Simulation summary

ZnPt14V in P4/mmm, no. 123, neutral O interstitial (O_{i}), supercell size: 32 atoms, reference: pure elements by r²SCAN+D3(BJ)-ATM → defect formation energy 2.1 eV
HfSbS4, P substituting for S (next to 2 Hf and 1 Sb) in a sheet, 1 in 24 by DFT-HSE06 → substitution energy 2.1 eV